## hexagonal barium nickel trioxide [P6_3mc], cadmium dopant on a nickel site, 1 in 6
r²SCAN results
calculated widest gap near the Fermi level: 1.361 eV
calculated gap between filled and empty levels: 0.242 eV